r²SCAN gives tetragonal Tl2SeCl4Br2 (I4/mmm) (-3% (001) biaxial strain) a hole mass (harmonic mean over directions) of 1.087 m_e, an energy relative to the unstrained cell of 5.985 meV/atom and a mean in-plane stress, positive in tension of -1.136 GPa.
GGA-PBEsol gives monoclinic Rb2AuCuTe2 (C2/m) a hole mass (harmonic mean over directions) of 0.336 m_e, a shear modulus (Hill average) of 3.88 GPa, a Young's modulus (Hill average) of 10.63 GPa, a Poisson's ratio (Hill average) of 0.369 and a longitudinal speed of sound in a polycrystal of 1.934 km/s.
r2SCAN+rVV10 predicts that monoclinic FeNb2S6 (Cm) (remark: doubtful) has a hole mass (harmonic mean over directions) of 2.553 m_e.
MGGAC gives monoclinic Sr2BiSbO4BrCl (Pm) (at 8 gigapascals) a hole mass (harmonic mean over directions) of 1.229 m_e.
r²SCAN gives Pb5ZnSe5Te (P3) a hole mass (harmonic mean over directions) of 0.339 m_e.
r²SCAN gives orthorhombic Sc2S2Te (Immm) (+1.5% (001) biaxial strain) a hole mass (harmonic mean over directions) of 0.304 m_e, an energy relative to the unstrained cell of 4.475 meV/atom and a mean in-plane stress, positive in tension of 1.945 GPa.
GGA-PBEsol predicts that Sc3IrO6 (R-3) (+1% biaxial strain in the (0001) plane) has a hole mass (harmonic mean over directions) of 2.424 m_e, an energy relative to the unstrained cell of 1.322 meV/atom and a mean in-plane stress, positive in tension of 1.930 GPa.
HSE06+D3 predicts that C6H4N2O (P21/c) (at 1 GPa) (remark: doubtful) has a hole mass (harmonic mean over directions) of 3.686 m_e.